Calculated properties

At the binary-encounter-Bethe (BEB) theory on G0W0 levels//ωB97X-D3(BJ) level, gaseous SiF3(OCH2CF3) (name: trifluoro(2,2,2-trifluoroethoxy)silane) (remark: not checked against measurements) shows an electron collisional ionisation rate coefficient in a Maxwellian plasma with kT_e = 2 eV of 3.5e-17 m³/s, an electron collisional ionisation rate coefficient in a Maxwellian plasma with kT_e = 3 eV of 5.8e-16 m³/s, an electron collisional ionisation rate coefficient in a Maxwellian plasma with kT_e = 5 eV of 6.7e-15 m³/s and an electron collisional ionisation rate coefficient in a Maxwellian plasma with kT_e = 10 eV of 5.6e-14 m³/s.
According to binary-encounter-Bethe (BEB) theory on Hartree-Fock orbitals with an ωB97M-V threshold, gaseous VO(OEt)3 (name: triethoxooxovanadium) (remark: not checked against measurements) has an electron collisional ionisation rate coefficient in a Maxwellian plasma with kT_e = 2 eV of 2.4e-16 m³/s, an electron collisional ionisation rate coefficient in a Maxwellian plasma with kT_e = 3 eV of 2.5e-15 m³/s, an electron collisional ionisation rate coefficient in a Maxwellian plasma with kT_e = 5 eV of 2.1e-14 m³/s and an electron collisional ionisation rate coefficient in a Maxwellian plasma with kT_e = 10 eV of 1.3e-13 m³/s.
At the binary-encounter-Bethe (BEB) theory on G0W0 levels//ωB97X-D3(BJ) level, gaseous Zn(OiPr) (name: isopropoxozinc) (remark: not checked against measurements) shows an electron collisional ionisation rate coefficient in a Maxwellian plasma with kT_e = 2 eV of 4.4e-16 m³/s, an electron collisional ionisation rate coefficient in a Maxwellian plasma with kT_e = 3 eV of 3.1e-15 m³/s, an electron collisional ionisation rate coefficient in a Maxwellian plasma with kT_e = 5 eV of 1.9e-14 m³/s and an electron collisional ionisation rate coefficient in a Maxwellian plasma with kT_e = 10 eV of 9.3e-14 m³/s.
At the binary-encounter-Bethe (BEB) theory on G0W0 levels//ωB97X-D3(BJ) level, gaseous GeH3Cl (name: chlorogermane) (remark: not checked against measurements) shows an electron collisional ionisation rate coefficient in a Maxwellian plasma with kT_e = 2 eV of 1.5e-16 m³/s, an electron collisional ionisation rate coefficient in a Maxwellian plasma with kT_e = 3 eV of 1.5e-15 m³/s, an electron collisional ionisation rate coefficient in a Maxwellian plasma with kT_e = 5 eV of 1.1e-14 m³/s and an electron collisional ionisation rate coefficient in a Maxwellian plasma with kT_e = 10 eV of 6e-14 m³/s.
According to binary-encounter-Bethe (BEB) theory on G0W0 levels//ωB97X-D3(BJ), gaseous FeH(CO)4 (name: tetracarbonylhydridoiron) (remark: not checked against measurements) has an electron collisional ionisation rate coefficient in a Maxwellian plasma with kT_e = 2 eV of 3.5e-16 m³/s, an electron collisional ionisation rate coefficient in a Maxwellian plasma with kT_e = 3 eV of 2.5e-15 m³/s, an electron collisional ionisation rate coefficient in a Maxwellian plasma with kT_e = 5 eV of 1.6e-14 m³/s and an electron collisional ionisation rate coefficient in a Maxwellian plasma with kT_e = 10 eV of 9e-14 m³/s.
According to binary-encounter-Bethe (BEB) theory on G0W0 levels//ωB97X-D3(BJ), gaseous Se(NH2)(OiPr) (name: amido(isopropoxo)selenium) (remark: not checked against measurements) has an electron collisional ionisation rate coefficient in a Maxwellian plasma with kT_e = 2 eV of 5.6e-16 m³/s, an electron collisional ionisation rate coefficient in a Maxwellian plasma with kT_e = 3 eV of 4.1e-15 m³/s, an electron collisional ionisation rate coefficient in a Maxwellian plasma with kT_e = 5 eV of 2.5e-14 m³/s and an electron collisional ionisation rate coefficient in a Maxwellian plasma with kT_e = 10 eV of 1.2e-13 m³/s.
At the binary-encounter-Bethe (BEB) theory on G0W0 levels//ωB97X-D3(BJ) level, gaseous Ga(EtCp)Me (name: (ethylcyclopentadienyl)(methyl)gallium) (remark: not checked against measurements) shows an electron collisional ionisation rate coefficient in a Maxwellian plasma with kT_e = 2 eV of 1.4e-15 m³/s, an electron collisional ionisation rate coefficient in a Maxwellian plasma with kT_e = 3 eV of 8e-15 m³/s, an electron collisional ionisation rate coefficient in a Maxwellian plasma with kT_e = 5 eV of 4.2e-14 m³/s and an electron collisional ionisation rate coefficient in a Maxwellian plasma with kT_e = 10 eV of 1.9e-13 m³/s.
According to binary-encounter-Bethe (BEB) theory on G0W0 levels//ωB97X-D3(BJ), gaseous Rh(CO)(NO) (name: carbonyl(nitrosyl)rhodium) (remark: not checked against measurements) has an electron collisional ionisation rate coefficient in a Maxwellian plasma with kT_e = 2 eV of 6.3e-16 m³/s, an electron collisional ionisation rate coefficient in a Maxwellian plasma with kT_e = 3 eV of 4e-15 m³/s, an electron collisional ionisation rate coefficient in a Maxwellian plasma with kT_e = 5 eV of 2.1e-14 m³/s and an electron collisional ionisation rate coefficient in a Maxwellian plasma with kT_e = 10 eV of 9.4e-14 m³/s.